## Ge1 Si1 Ta1 [P3112], uniaxially strained by -2.4% along [0001], zero transverse strain
HSE06 results
mean density of states in a window of roughly ±0.2 eV centred on EF: 0.271 states/eV per atom
elastic strain energy: 14.08 meV/atom
uniaxial stress (tension positive): -12.87 GPa

## Ca2 Sn1 Zn1 [Fm-3m]
PBEsol results
ΔHf: -0.52 eV atom⁻¹

## C20H20S2 [P-1], at 1 GPa
GW (G₀W₀@HSE06) results
calculated energy band gap: 4.62 eV

## LiLaSe2 [R-3m]
r²SCAN results
lowest ω_opt(Γ) (< 0 if imaginary): 115.1 cm⁻¹

## Cd6 S2 Se1 Te3 [Cm]
r²SCAN results
a: 14.68 Å
lattice parameter b: 4.441 Å
unit cell dimension c: 12.44 Å
crystallographic density Dx: 5.422 g/cm³
mean distance to the closest neighbouring atom: 2.654 Å
interaxial angle β in the conventional cell: 114.9 degrees

## Hf7 Mo1 [I4/mmm]
PBEsol results
volume per atom: 20.4 Å³ per atom

## G-phase MnAl12, -1.5% isotropic strain within the (001) plane
rMS-RPBEl results
mean density of states in a window of roughly ±0.4 eV centred on EF: 0.275 states/eV per atom
elastic strain energy: 5.299 meV/atom
mean in-plane stress (negative in compression): -3.506 GPa

## Co7 Ti1 [P-6m2], +1.5% isotropic strain within the (0001) plane
LDA results
mean density of states in a window of roughly ±0.2 eV centred on EF: 1.347 states/eV per atom
spin polarization near the Fermi level: -30.73 %
maximum atom-resolved spin moment: 1.369 μB

## BaAs2F8 [C2/m]
r²SCAN+D3(BJ) results
a: 9.376 Å
lattice parameter b: 5.048 Å
unit cell dimension c: 6.860 Å
crystallographic density Dx: 4.527 g/cm³
mean distance to the closest neighbouring atom: 1.935 Å
interaxial angle β in the conventional cell: 97.17 degrees

## Mg2CuAl [P63/mmc]
AM05 results
calculated energy band gap: 0.00 eV

## Co1 Mn1 [Pm-3m]
r²SCAN results
volume per atom: 11.6 Å³ per atom

## Ag1 Au2 Pd4 [C2/m]
EAM (force field) results
G_Hill: 39.13 GPa
polycrystalline Young's modulus (Hill): 109.1 GPa
highest Γ-point phonon frequency of the simulation cell: 192.6 cm⁻¹
configurational energy (C2/c ordering taken as zero): 0.332 meV/atom
Hill-averaged Poisson ratio: 0.394
isotropic aggregate VP: 3.983 km s⁻¹